Calculated properties

enol of pentane-2,4-dione adsorbed on the clean (100) face of MgO, molecular adsorption, coverage 0.71 nm⁻² by RPBE-D3//r2SCAN+rVV10 (remark: at best metastable, as a reacted form is lower in r2SCAN+rVV10) → E_ad (negative values indicate attraction to the surface) -0.88 eV
bcc W(100) surface with one Ru adatom per surface cell, lateral cell area of 161 Å² by r2SCAN + Boltzmann transport (remark: this method missed its lab check; the bare face reconstructs in this cell) → degree of diffuse electron scattering, 1 - p (0 when purely specular) 0.655, (ρ − ρ_bulk)·d per surface of a thick film 12.75 μΩ cm nm, per-defect diffuse scattering cross section 36.8 Å², added resistivity × thickness versus the clean surface, scaled to one defect per nm² 7.15 μΩ cm nm
HfCp(NMe2)3 adsorbed on bare Si0.5Ge0.5(100), with buckled dimers (p(2×2)), coverage 0.82 per nm², reacted: split into HfC9H17N2 (on Ge) and C2H6N (on Si), 1 Hf-N bond opened by r2SCAN+rVV10 (remark: this method missed its lab check; one random arrangement of the alloy; other products may be lower) → ΔE_ads, reactive, from the gas phase (exothermic < 0) -2.69 eV
otherwise Cl-covered Si(001)-2×1, reaction AsH2C(CH3)3(g) → AsHC(CH3)3* + H* (dissociative adsorption) at the two atoms of one dimer (bare Si and bare Si), 2.36 nm² cell by transition-state theory on HSE06-D3(BJ)//r2SCAN+rVV10 with a ωB97M-V cluster correction (remark: r2SCAN+rVV10 missed its lab check on barriers) → base-10 log of the elementary-step rate constant, in s⁻¹, from the adsorbed initial state at 400 °C 5.5, base-10 log of the elementary-step rate constant, in s⁻¹, from the adsorbed initial state at 600 °C 7.2, base-10 log of the elementary-step rate constant, in s⁻¹, from the adsorbed initial state at 800 °C 8.3, base-10 log of the elementary-step rate constant, in s⁻¹, from the adsorbed initial state at 1000 °C 9.1
free-standing (100) slab of polar orthorhombic (Pca21) HfO2 with 6 cation layers, polar axis along c, each face with 1 × (2 N substituted for 3 O) per 25 Å² surface cell by PBEsol on r2SCAN+rVV10 geometries (remark: not checked against measurements) → surface energy γ (mean of both faces, relative to the crystal and free NH3 and H2O at 0 K) 5.1 J m-2, energy above the monoclinic bulk (space group P21/c), with NH3 and H2O referenced to the free molecules at 0 K 1407.2 meV per cation, total energy of the corresponding bulk phase relative to the bulk m-phase (P21/c) 60.0 meV per cation, ΔE per 3 O → 2 N substitution (vs. bare film, NH3 in, H2O out, negative if favorable) 5.508 eV, magnitude of the vacuum-level step across the film 0.01 eV
ZrNiSb (Pnma), r2SCAN structure, axes b < a < c by LAK → ballistic conductance per unit area across the (111) plane 0.343 ×10¹⁵ S/m²
Si(nPr)Cl3 adsorbed on TiN(111), with a full layer of O in the places of the next N, molecular adsorption, coverage 1.08 nm⁻² by rev-vdW-DF2 (remark: not checked against measurements; an idealized termination) → E_ad (negative values indicate attraction to the surface) -0.51 eV
isolated Ir adatom at an Ti-alloyed A-type step edge on Ir(111) (Ti in alternate edge sites) by transition-state theory on PBEsol with r2SCAN+rVV10's prefactor (remark: the same calculation in r2SCAN+rVV10 missed its lab check on barriers; the added element's arrangement is assumed) → step-edge diffusion hop rate per path along the lower side of the step at 25 °C 3e-12 s⁻¹, step-edge diffusion hop rate per path along the lower side of the step at 100 °C 2.2e-07 s⁻¹, step-edge diffusion hop rate per path along the lower side of the step at 250 °C 0.078 s⁻¹, step-edge diffusion hop rate per path along the lower side of the step at 400 °C 92 s⁻¹
NH3-aided reaction of Si(OH)3-NH2 (SiN cluster model) with liquid water to break the Si-N bond, associative pathway, 3 additional explicit waters, etchant concentration 1 mol/L by ωB97M-V/C-PCM//B3LYP-D4 (remark: this method missed its lab check; in ωB97M-V/SMD it lies below a neighboring minimum, so is no barrier from that side) → ΔG(separated reactants → TS2) at 25 °C (H transfer) 22.5 kJ mol⁻¹
single Ru adatom on a single pseudomorphic layer of Ta on Mo(110) by r2SCAN+rVV10 (remark: not checked against measurements; the added element's arrangement is assumed) → ΔE_hop, easy direction 0.708 eV
low-density amorphous InGaZnO4 (4.75 g/cm³), In atom (bonded to 5 O; 3.75 Å from the defect) at an O vacancy (charge 0; the missing O was bonded to 3 In and 1 Ga; nearest metals In at 1.6 Å, In at 2.2 Å, In at 2.5 Å, Ga at 2.6 Å and Zn at 3.4 Å) by HSE06 on r2SCAN geometries (remark: such values missed their lab check, which had only other elements; a learned potential made the glass) → ¹¹⁵In quadrupolar coupling constant C_Q 280 MHz
AlN, W dopant on an Al site (W_Al), defect charge +3, conc. 1E20 cm-3, w/o free-carrier scattering, directional avg. by r2SCAN + T-matrix and Boltzmann transport (remark: this method missed its lab check on dopants that give free carriers) → phonon thermal conductivity at 300 K with the defect's mass mismatch but unchanged force constants 122 W/(m K)
NH3/ZrN(100) adsorption system with a bare substrate, molecular adsorption, coverage 0.73 nm⁻² by rev-vdW-DF2 (remark: the program warned about an electronic state) → shortest bond length between an N atom of the adsorbate and an Zr atom of the surface 2.44 Å
wurtzite GaN alloyed with B at 16.7% of the cation sites, (0001) film, -3% epitaxial strain, one Ga40B8N48 SQS supercell, single-domain state by DFT-LDA (remark: not checked against measurements) → e33 -0.22 C/m², e31 -0.76 C/m², e15 -0.46 C/m², substrate-clamped piezoelectric coefficient (e31,f) -0.70 C/m²
CH3C(O)NCH2* + O* -> CH3C(O)NCH* + OH* on Co (0001) by rev-vdW-DF2 (remark: not checked against measurements) → reaction energy at infinite separation of the adsorbed species 0.23 eV
reaction Pt(acac)2(g) + H2(g) → Pt(s) + 2 CH3C(O)CHCCH2(g) + 2 H2O(g), acac: acetylacetonate by r2SCAN+rVV10//rev-vdW-DF2 (remark: this method missed its lab check, putting depositions too far uphill) → electronic energy change of the reaction, ΔE 2.49 eV, ΔG_rxn (200 °C, each gas at 1 bar) 0.39 eV, ΔG_rxn (300 °C, each gas at 1 bar) -0.03 eV, ΔG_rxn (400 °C, each gas at 1 bar) -0.44 eV